Calculations on a vacuum-separated HfO2 (010) slab containing 6 cation planes and constructed from the non-centrosymmetric orthorhombic structure (space group Pca2_1) (polar axis c, at +3% biaxial strain, bare) with r²SCAN+rVV10 (remark: not checked against measurements; it may have no barrier to the lower form; only metastable) yield a longitudinal surface stress along the 5.19 Å edge of the surface cell (negative if compressive) of -2.46 N/m, a surface stress in the in-plane direction orthogonal to the 5.19 Å edge of the surface cell (positive values tensile) of 1.73 N/m and an absolute value of the shear surface stress τ_xy with x parallel to the 5.19 Å lattice vector of 0.00 N/m.
With r²SCAN+rVV10, we obtain for the reaction Hf(NEtMe)4 → Hf(NEtMe)3* + NEtMe* (dissociative adsorption) on m-ZrO2(-111) (clean) (1.33 nm² cell) a change in zero-point energy from the separated reactants to the product of 0.03 eV.
Calculations on SiF3N(CH3)2 adsorbed on Si-terminated NiSi2(111) with rev-vdW-DF2 (remark: this method missed its lab check) yield an E_ads (negative if bound) of -0.49 eV and a formation energy against CH4(g), NH3(g), SiH4(g), HF(g) and H2(g) of -3.06 eV.
With r²SCAN ΔSCF on r²SCAN+rVV10 geometries, we obtain for an N atom (in C4H14HfN3; bonded to 2 H and Hf; accepting an H bond from O) of the adsorbed product of the step O-Hf(C5H5)(NMe2)2* + NH3 → O-Hf(NH2)(NMe2)2* + CpH (earlier: HfCp(NMe2)3 binds at O-H and loses NMe2 as HNMe2) on α-cristobalite SiO2(101) surface with 4.9 single silanol groups per nm² (coverage 0.61 per nm²) (remark: not checked against measurements; the product may have lower forms) a N 1s chemical shift referenced to the nitrogen atom bonded to 3 H in the free NH3 molecule of -2.10 eV, a N 1s binding-energy shift excluding final-state relaxation, relative to N coordinated to 3 H in gaseous NH3 of 0.13 eV and a N 1s BE shift due to final-state effects, referenced to N with 3 bonded H neighbors in NH3 vapor of -2.23 eV.
With r²SCAN-D4//ωB97X-D3(BJ), we obtain for the gas-phase reaction CoCp(CO)2 + C6H5OH → Co(OC6H5)(CO)2 + CpH (second reactant: a molecular model of a phenolic hydroxyl; surface modeled: an oxidised carbon mask, or a resist) (remark: not checked against measurements; the saddle lies below the separated products) an enthalpy of activation at 298 K (triplet pathway, from separated reactants) of 116.3 kJ mol⁻¹.
Calculations on the band of the Si-F stretch of F bonded to Si (one mode per cell) on Si(111) with a full monolayer of F in on-top sites (1.2 nm² cell) with DFT (PBEsol) (remark: an idealized termination) yield a harmonic frequency of 878 1/cm.
With transition-state theory on r²SCAN-D4//PBE0-D3(BJ), we obtain for the gas-phase reaction SnH3(NHtBu) → SnH3(NH2) + Me2C=CH2 (remark: not checked against measurements) a common logarithm of the unimolecular rate coefficient in the high-pressure limit (s⁻¹), 200 °C of -14.7, a common logarithm of the unimolecular rate coefficient in the high-pressure limit (s⁻¹), 300 °C of -9.8 and a common logarithm of the unimolecular rate coefficient in the high-pressure limit (s⁻¹), 400 °C of -6.3.
With PBE0-D3(BJ)//ωB97X-D3(BJ), we obtain for gaseous RhClBr⁻ (triplet, anion of: bromochlororhodium) (remark: the singlet is spin-contaminated, so the true gap is probably about twice this) a ΔE_elec(singlet − triplet) of 0.40 eV.